First-principles data

ZnCd3STe3 (P3m1, #156) by rSCAN -> calculated lowest direct bandgap 0.693 eV
Li5HF4 (R-3m, #166), +1% biaxial strain in the (0001) plane by PBEsol -> strain energy 0.780 meV/atom, average of the two in-plane principal stresses (tension taken as positive) 1.523 GPa
Hf2RuRh (Fm-3m), on the lattice of Ti2RuRh by SCAN -> electronic density of states near the Fermi level (within about 0.2 eV) 0.587 states/eV per atom, mean Fermi velocity ⟨vF⟩ 4.989 10⁵ m/s
La4Al4SeS (C2/m) by HSE06 -> electronic density of states near the Fermi level (within about 0.4 eV) 0.305 states/eV per atom, arithmetic mean of the Voigt and Reuss shear moduli 48.65 GPa, E_VRH 118.0 GPa, frequency of the highest optical mode at Γ in the computed cell 412.5 cm-1, E_mix (ref. La2Al2Se and La2Al2S, both R-3m) 2.348 meV/atom, Poisson's ratio (Voigt–Reuss–Hill average) 0.213
SeS2 (C2) by rev-vdW-DF2 (remark: doubtful: it relaxed to a cell whose proportions differ from the given one's by over 8%) -> average volume per atom 24.3 Å³/atom
Ga4SiGeTe2 (I-4, #82) by HISS+SOC -> calculated band gap 1.37 eV
AlGaIn2P4 (Pm, #6), -3% uniaxial strain along [010] by r2SCAN -> average volume per atom 22.6 Å³/atom
GaMgIr2 (Fm-3m, #225) by MS0 -> calculated band gap 0.00 eV
B-type scandia by r2SCAN -> static dielectric constant ε0 23.2 [experimental value: Sc2O3 (bixbyite, Ia-3): static permittivity = 14]
Cd3Hg2S2Te3 (Imm2, #44) by Stillinger-Weber (force field) -> B0 48 GPa
Al2GaAs3 (I-4m2, #119), at 1 GPa by r2SCAN -> lowest optical phonon frequency at Γ (imaginary shown as negative) 89.40 cm-1, orientation-averaged phonon thermal conductivity at 300 K 46.24 W m-1 K-1, phonon thermal conductivity perpendicular to the c-axis at 300 K 50.39 W m-1 K-1, average lattice thermal conductivity of the isotopically pure crystal at 300 K 46.85 W m-1 K-1
Cd3HgSe2Te2 (Amm2, #38) by HSE06 -> calculated lowest direct bandgap 0.864 eV
TiNi2Al3 (P-3m1) by WC (remark: doubtful: it includes the strain energy of another functional's geometry) -> heat of formation -0.52 eV/atom
InAl3N3P (Pm) by SevenNet-0 (machine-learned potential) (remark: without LO-TO splitting) -> maximum zone-center phonon frequency (no LO-TO splitting) 626 cm-1
Cu3SbSe4 (I-42m) by PBEsol -> heat of formation -0.15 eV/atom [experimental value: formation enthalpy = -0.2314 eV/atom (298 K, EMF)]
Al3NPAs (P3m1, #156) by PBEsol -> elastic stiffness c44 37.29 GPa, Poisson's ratio (Voigt–Reuss–Hill average) 0.322, estimated Vickers hardness (empirical correlation) 5.762 GPa, longitudinal acoustic velocity (polycrystalline average) 6.777 km s⁻¹, transverse elastic wave velocity in the polycrystal 3.472 km s⁻¹, Debye temperature from elastic constants 445.5 K
Cu2RuSc3 (P4/mmm, #123) by PET-OMat-S (machine-learned potential) -> arithmetic mean of the Voigt and Reuss shear moduli 44.65 GPa, E_VRH 116.6 GPa, elastic stiffness c11 166.0 GPa, elastic stiffness c12 71.98 GPa, elastic stiffness c13 72.14 GPa, elastic stiffness c33 137.8 GPa
ZnSrBa2S4 (P2/m, #10) by MACE-MPA-0 (machine-learned potential) (remark: without LO-TO splitting) -> maximum zone-center phonon frequency (no LO-TO splitting) 262 cm-1
GdKTe2 (R-3m, #166), -0.8% uniaxial strain along [0001] by TASK -> magnetic moment 1.75 μB per atom
beta-gallium(III) oxide, +1% uniaxial strain along [010] by PBE0 -> calculated band gap 4.86 eV [experimental value: unstrained Ga2O3 (β, C2/m): band gap = 4.6 eV]
Cd2Sc (P6/mmm, #191) by HSE12s -> average volume per atom 22.2 Å³/atom
CuLa (R-3m, #166) by rev-vdW-DF2 -> average volume per atom 25.2 Å³/atom
ZnSr2Ba (P4/mmm, #123) by MACE-MPA-0 (machine-learned potential) -> B0 18 GPa
W2TaMo3 (Cmm2) by PBEsol -> electronic density of states near the Fermi level (within about 0.2 eV) 0.465 states/eV per atom, arithmetic mean of the Voigt and Reuss shear moduli 125.0 GPa, E_VRH 326.6 GPa, polarization-averaged intraband plasma energy 7.088 eV, bulk resistivity × MFP, directional mean 8.245 10⁻¹⁶ Ω m², Poisson's ratio (Voigt–Reuss–Hill average) 0.306
Rh4W (I4/mmm, #139) by PBEsol -> heat of formation -0.08 eV/atom
Ca3PN3 (P4/mmm, #123) by rSCAN (remark: doubtful: it includes the strain energy of another functional's geometry) -> heat of formation -0.88 eV/atom
AuNiRuV (Pmmm, #47) by PBEsol -> B0 246 GPa
SnPb4Te5 (R-3m, #166), -1% biaxial strain in the (0001) plane by r²SCAN+rVV10 -> average volume per atom 33.3 Å³/atom
Y3MgN (Pm-3m, #221) by MACE-MPA-0 (machine-learned potential) (remark: without LO-TO splitting) -> maximum zone-center phonon frequency (no LO-TO splitting) 272 cm-1
SnZn2Sc2 (Cmmm, #65) by r2SCAN -> electronic density of states near the Fermi level (within about 0.2 eV) 0.801 states/eV per atom, polarization-averaged intraband plasma energy 4.203 eV, bulk resistivity × MFP, directional mean 12.67 10⁻¹⁶ Ω m²
NaIBr2 (R-3m, #166) by r2SCAN -> lowest optical phonon frequency at Γ (imaginary shown as negative) 55.67 cm-1, mean electronic dielectric constant ε∞ 3.603, polarization-averaged long-wavelength refractive index 1.898
Bi2Pd (C2/m) by r2SCAN -> electronic density of states near the Fermi level (within about 0.4 eV) 0.420 states/eV per atom